Simulation summary

θ-alumina in C2/m, Ga_Al–H_i complex, charge -1, C1 symmetry, local vibrational mode: the highest of 3, an asymmetric Al-H-Al stretch by r²SCAN → isotope shift of the harmonic wavenumber (D in place of the defect's H) -588.9 cm-1, harmonic H/D wavenumber ratio (D in place of the defect's H) 1.397
aqueous-phase scission of the molybdenum–oxygen bond in MoO2(OH)-OMoO2OH (a molecular model for MoO3) by HF, explicit solvation by 6 further H2O, 1 mol dm⁻³ etchant, mechanism in which the metal first coordinates the new ligand by ωB97M-V/SMD//B3LYP-D4 (remark: this method missed its lab check; the change with temperature is unreliable; the metal has fewer neighbors than in many solids, so may react far more easily than its film; the metal may hold too few waters; ωB97M-V's barriers on metals are below measured ones; forms with a further bridge, which can be much lower, were left out) → Gibbs energy barrier at 80 °C (largest rise from the reactants or any minimum reached first) 52.0 kJ/mol, log10 of the Eyring rate per bond in s⁻¹ (80 °C, 1 mol/L of etchant) 5.2
reaction Cu(iPr-amd)* → Cu* + iPr-amd* on Al-terminated θ-CuAl2(001) precovered with 0.5 iPr-amd per nm², 1.83 nm² cell, iPr-amd: N,N'-diisopropylacetamidinate by harmonic transition-state theory on rev-vdW-DF2 (remark: this method missed its lab check on clean surfaces' barriers; the surface itself rearranges; the barrier may be far too high, as the top wasn't joined to the reactant; no saddle, as the path falls straight to the products; may be too fast, as any rise to the separated fragments isn't counted) → log10 of the forward rate constant in s⁻¹ (200 °C) 7.7, log10 of the forward rate constant in s⁻¹ (300 °C) 8.4, log10 of the forward rate constant in s⁻¹ (400 °C) 9.0, log10 of the reaction probability per collision from the gas (300 °C, if the layer doesn't block it) 0.0
aluminum nitride, C_N–Zr_Al complex, charge +1, spin 1/2, about C3v symmetry, nucleus: Zr with 3 N at 2.04 Å and 1 C at 2.10 Å, part of the defect, 2.1 Å from the atom with the most spin by HSE06 → quadrupole coupling eQVzz/h of ⁹¹Zr -44.9 MHz, field-gradient asymmetry η 0.00, net spin on the atom (in its Voronoi cell) 0.138 electrons, net s spin on the atom (in its PAW sphere) 0.045 electrons, net p spin on the atom (in its PAW sphere) 0.013 electrons, net d spin on the atom (in its PAW sphere) 0.088 electrons
(10-14) surface of MnCl2, reaction Mn* + en(g) → Mn(en)* (en = ethylenediamine) at a top Mn atom (originally bonded to 5 Cl), in-plane supercell area: 1.58 nm2 by rev-vdW-DF2//r2SCAN+rVV10 (remark: not checked against measurements) → reaction energy of the ligand's uptake -1.61 eV
the reaction HfCpCl3* → HfCpCl2* + Cl* on Si-terminated HfSi(210) (axes b < c < a) by harmonic transition-state theory on optB88-vdW//rev-vdW-DF2 (remark: the same calculation in rev-vdW-DF2 missed its lab check on barriers) → log10 of the forward rate constant in s⁻¹ (200 °C) 8.5, log10 of the forward rate constant in s⁻¹ (300 °C) 9.2, log10 of the forward rate constant in s⁻¹ (400 °C) 9.7, log10 of the backward rate constant in s⁻¹ (300 °C, per site at unit coverages) 5.2, log10 of the reaction probability per collision from the gas (300 °C) 0.0
Pd(111) (clean surface), ordered monolayer of the carboxylic acid C7H6O2 (R-COOH → RCOO* + ½ H2, R = phenyl), grafting density 4.36 molecules/nm², 2 per simulation cell by BEEF-vdW on rev-vdW-DF2 geometries (remark: this kind of calculation missed its lab check; r2SCAN+rVV10's magnetism here may be an artefact; such changes were mostly too negative) → change in work function on coating -1.37 eV
HZO in Pc, Sc_Hf–Sr_Hf complex, polar orthorhombic phase, Hf and Zr in alternate (001) planes, charge 0, spin 1/2, about C1 symmetry, nucleus: O with 1 O at 2.08 Å, 1 Hf at 2.10 Å, 1 Zr at 2.12 Å and 1 Sr at 2.32 Å, with the most spin by HSE06 (remark: a lower, rearranged state exists) → isotropic ¹⁷O hyperfine coupling a -57.3 MHz, axial ¹⁷O hyperfine coupling b (A∥ = a + 2b) -98.1 MHz, quadrupole coupling eQVzz/h of ¹⁷O -10.1 MHz, field-gradient asymmetry η 0.36, net spin on the atom (in its Voronoi cell) 0.608 electrons, net s spin on the atom (in its PAW sphere) 0.011 electrons
metal-ferroelectric-metal stack of (111)-oriented Pca2_1 HfO2 and Au(111) electrodes at zero bias, 6 cation layers, mismatch taken up by straining the fcc Au, abrupt interfaces, no domain walls, P = 0 taken at cubic fluorite by LDA on r2SCAN+rVV10 geometries (remark: the same calculation in HSE06 missed its lab check; the electrode is strained by up to 7.7%; an electrode reconstructed) → electron barrier (interface that the polarization points away from) 2.21 eV, electron barrier (interface that the polarization points toward) 1.70 eV, hole barrier (interface that the polarization points away from) 2.06 eV, hole barrier (interface that the polarization points toward) 2.57 eV
amorphous In-Ga-O with In:Ga = 1:2, O atom (bonded to 2 In and 1 Ga; 2.92 Å from the defect) at an O vacancy (charge +2; the missing O was bonded to 1 In and 2 Ga; nearest metals Ga at 2.1 Å, Ga at 2.4 Å, Ga at 2.8 Å, In at 3.2 Å and Ga at 3.4 Å) by r²SCAN (remark: not checked against measurements; a learned potential made the glass; includes a lasting rearrangement of the glass; without the cell's charged background, about 0.2 eV higher per unit of positive charge; with the core hole its sign may differ) → initial-state O 1s binding-energy shift (relative to its element's mean in the defect-free film) -0.05 eV, initial-state O 1s binding-energy shift (relative to the same atom without the defect) 0.20 eV
AbC BaC-stacked PtSSe on PtSe2, with PtSSe ordered Se-Pt-S from the bottom, site order bottom to top, uppercase = anion, coherently strained layers by HSE06-D3(BJ) on r2SCAN+rVV10 geometries (remark: not checked against measurements; sensitive to the layer spacing, which this method didn't relax) → energy relative to AbC AcB stacking -2.83 meV per unit cell
hydroxylated monoclinic HfO2(-111) (2.3 terminal and 2.3 bridging OH per nm²) with OH replaced by F at 4.6 per nm², recoil ejection of Hf from the surface, outward normal recoil of Hf (5 Hf-O, 2 Hf-F surface bonds, depth 1.19 Å below the top atom), cell area 1.31 nm², 0 K by r²SCAN (remark: not checked against measurements) → frozen-atom removal energy (to take neutral Hf far away with every atom frozen) 25.67 eV
a-In–Ga–Zn–O with cation ratio In:Ga:Zn = 1:1:2, Ga atom (bonded to 4 O; 3.80 Å from the defect) at an O vacancy holding one H (charge -1; as H on metal; the missing O was bonded to 2 Ga and 1 Zn; nearest metals Ga at 1.5 Å, Ga at 1.7 Å, Zn at 2.1 Å, Zn at 3.2 Å and Zn at 3.4 Å) by LAK on r2SCAN geometries (remark: such values missed their lab check; a learned potential made the glass; metals trap two of the electrons, and in HSE06 such forms are almost never as stable as charge +1) → quadrupole coupling C_Q of ⁷¹Ga -8.6 MHz
amorphous SiO2 with 4.1 OH per nm², band of the Si-C stretch of CH2 bonded to C and Si (mixed with the skeletal bend at Si bonded to C, two Cl and O; symmetric Si-O stretch of O bonded to two Si; one mode per cell) at the reacting site after the step O-H* + Si(nPr)Cl3 → O-Si(nPr)Cl2* + HCl, 1.5 nm² cell by PBEsol (remark: not checked against measurements; one small patch, and a learned potential made the glass; the product may have lower forms) → infrared intensity (per cell, field normal to the surface) 1.4 km/mol
formation of C2H5* and I* from CH3CH2I* on the Rh(111) slab with Cp preadsorbed at a surface density of 1.9 nm⁻², periodic surface cell of 1.57 square nanometres by RPBE//rev-vdW-DF2 (remark: the clean surface's cell may differ in width) → energy of the transition state less that on the clean surface, both relative to the gas 0.44 eV
TiCpCl3 adsorbed on Al-terminated γ-TiAl(110) precovered with 5.8 C2H5 per nm², periodic surface cell of 1.37 square nanometres by rev-vdW-DF2 (remark: the surface itself rearranges; may include a further rebuilding of the surface) → longest Ti-C bond length within the adsorbate 2.37 Å, C-C bond length within the adsorbate 1.42 Å, longest Ti-Cl bond length within the adsorbate 2.24 Å
gas-phase dissociative electron attachment e⁻ + Hf(NMe2)3(OSiH3) → Hf(NMe2)2(OSiH3)⁻ + NMe2 by B2GP-PLYP-D3(BJ)//ωB97X-D3(BJ) (remark: not checked against measurements) → thermochemical threshold energy at 0 K 3.79 eV
Si3H8* → SiH3SiHSiH3* + H* on the Si-terminated tetragonal MoSi2(112) surface with 4.0 N(CH3)2/nm² preadsorbed, periodic surface cell of 1.24 square nanometres by RPBE//rev-vdW-DF2 (remark: the reactant is unbound in this method, so this means little) → activation barrier from the adsorbed reactant 2.31 eV
W interstitial in a-Ru50Ti50, relaxation started from the biggest holes in the network, averaged over sites by PBEsol on r2SCAN geometries (remark: not checked against measurements; a learned potential made the glass) → solution energy (against bulk W) 0.90 eV, solution energy at the easiest hop's saddle (against bulk W) 1.99 eV
ZrSiO4 in I41/amd, La on Zr's site next to N on O's site, charge 0, spin 1, about Cs symmetry, nucleus: La with 7 O at 2.30 to 2.47 Å and 1 N at 2.67 Å, part of the defect, 2.67 Å from the atom with the most spin by HSE06 (remark: the ground state is unsure) → net spin on the atom (in its Voronoi cell) 0.024 electrons, net s spin on the atom (in its PAW sphere) 0.002 electrons, net p spin on the atom (in its PAW sphere) 0.014 electrons, net d spin on the atom (in its PAW sphere) 0.003 electrons, net f spin on the atom (in its PAW sphere) 0.002 electrons
β-Si3N4(0001) (NH2: 6.0 nm⁻², NH: 6.0 nm⁻²), etch step (*N)2(*NH)Ge(NH2) + HCl(g) → (*N)2(*NH)GeCl + NH3(g) (HCl replacing NH2; Ge in place of the reacting Si atom), lateral cell size: 1.50 nm² by transition-state theory on HSE06-D3(BJ)//r2SCAN+rVV10 (remark: r2SCAN+rVV10 missed its lab check on barriers; a higher saddle may lie on the way; the saddle covers only a later part of the step) → log10 of the rate of crossing the barrier in s⁻¹ (from the gas at 1 Torr, per free site, 250 °C) -1.7, log10 of the rate of crossing the barrier in s⁻¹ (from the gas at 1 Torr, per free site, 600 °C) 0.1
Ta4N5 in I4/m, Bi migration by the interstitial mechanism by RPBE on r2SCAN geometries (remark: not checked against measurements) → energy of the true interstitial above the lowest form, where it takes a host atom's site 0.90 eV
MoN in Pnma, Rh migration by the interstitial mechanism, axes b < c < a by optB86b-vdW on r2SCAN geometries (remark: not checked against measurements; the perfect host can distort, which makes this less sure) → migration barrier (along [010]) 1.95 eV, migration barrier (in all three dimensions) 2.28 eV, solution energy at the highest saddle (against bulk Rh) 9.14 eV
adsorbate-free Pt (111) facet, Si atom (bonded to 2 N and 2 C) of intact adsorbed SiMe2(NMe2)2, 0.94 nm⁻² coverage by RPBE ΔSCF on r2SCAN+rVV10 geometries (remark: its lab check passed, but had no case like this) → core-level Si 2p3/2 binding energy (from the Fermi level, calibrated to one measured line) 101.57 eV
(110) surface of germanium with every outermost atom terminated by a single hydrogen atom, etch step (*Ge)(*GeH)2Ge• + COF2(g) → (*Ge)(*GeH)2GeF + COF(g) (the dangling bond taking F from COF2), lateral cell size: 1.36 nm² by transition-state theory on RPBE//r2SCAN+rVV10 (remark: r2SCAN+rVV10 missed its lab check on barriers; semilocal DFT tends to lower or remove radicals' barriers) → log10 of the rate of crossing the barrier in s⁻¹ (from the gas at 1 Torr, per free site, 25 °C) -19.1, log10 of the rate of crossing the barrier in s⁻¹ (from the gas at 1 Torr, per free site, 250 °C) -9.6, log10 of the rate of crossing the barrier in s⁻¹ (from the gas at 1 Torr, per free site, 600 °C) -4.3
an O vacancy with added 2 H near the interface of amorphous HfO2 on amorphous SiO2, 0.8 Å into the amorphous SiO2 from interface 1 by HSE06 (remark: one site in one model; the passivant doesn't stay bonded at the defect; an unsure charge correction; this method missed its lab check) → transition level above valence band of amorphous HfO2 (+4/+2) 1.91 eV
the reaction Ir(C2H4)2(acac)* → Ir(C2H4)(acac)* + C2H4* on Ir(111) precovered with 5.6 NH per nm², 1.61 nm² cell, acac: acetylacetonate by RPBE//rev-vdW-DF2 (remark: the layer has a lower arrangement that the search missed; the layer rearranges into a higher form than its reference, and a lower one may exist; the search may have missed a lower arrangement of the layer; the clean surface's value is doubtful; it binds differently on the clean surface) → energy of the transition state less that on the clean surface, both relative to the gas 1.79 eV
amorphous Ga-Zn oxide (Ga:Zn = 1:5), O atom (neighbours Ga at 1.77 Å (which has 3 O), Zn at 1.96 Å (4 O), Zn at 2.02 Å (4 O); 1.86 Å from the defect) at an O vacancy (charge +2; the missing O was bonded to 1 Ga and 2 Zn; nearest metals Zn at 2.0 Å, Ga at 2.0 Å, Zn at 2.5 Å, Zn at 3.2 Å and Ga at 3.2 Å), 1 eV broadening, energy scale calibrated to ZnO's measured peak by r2SCAN with half a core hole (remark: such values missed their lab check; a learned potential made the glass) → peak energy of the O K-edge absorption (5th of 5 peaks) 546.0 eV
amorphous Ga-Zn-O with Ga:Zn = 1:2, Ga atom (bonded to 5 O; 3.64 Å from the defect) at an O vacancy (charge 0; the missing O was bonded to 1 Ga and 2 Zn; nearest metals Ga at 1.5 Å, Zn at 1.5 Å, Zn at 2.1 Å, Ga at 3.2 Å and Zn at 3.4 Å) by LAK on r2SCAN geometries (remark: such values missed their lab check; a learned potential made the glass; the sign means little, as η is near 1) → quadrupole coupling C_Q of ⁷¹Ga -9.1 MHz
acac ligand loss from Al(acac)Cl* to form AlCl* + acac* on the Al/Ru-terminated (110) surface of RuAl, acac: acetylacetonate by r2SCAN+rVV10//rev-vdW-DF2 (remark: the same calculation in rev-vdW-DF2 missed its lab check; DFT didn't follow the whole path; the slab's lower magnetic state isn't used) → activation barrier from the adsorbed reactant 0.84 eV
Ru(0001) covered by a quarter monolayer of hcp-hollow O in a (2×2) structure, band of the umbrella of CH3 bonded to O (one mode per cell) at the reacting site after the step MeOH → OMe* + H* (MeOH dissociates at a bond to H), slab model with a cell area of 1.0 nm² by r2SCAN+rVV10 (remark: such values missed their lab check in r2SCAN+rVV10; the product may have lower forms) → harmonic wavenumber 1430 cm-1, harmonic wavenumber with D in place of H 1076 cm-1
amorphous In-Ga-Zn oxide (In:Ga:Zn = 1:3:6), O atom (bonded to 1 Ga and 3 Zn; to 1 Ga and 2 Zn without the defect; 3.98 Å from the defect) at interstitial H (charge +1; as a hydroxyl; nearest metals Zn at 2.3 Å, Zn at 2.4 Å, Zn at 2.5 Å, Zn at 2.6 Å and In at 2.8 Å) by r²SCAN (remark: not checked against measurements; a learned potential made the glass; includes a lasting rearrangement of the glass; without the cell's charged background, about 0.2 eV higher per unit of positive charge; with the core hole its sign may differ) → initial-state O 1s binding-energy shift (relative to its element's mean in the defect-free film) 0.78 eV, initial-state O 1s binding-energy shift (relative to the same atom without the defect) 0.89 eV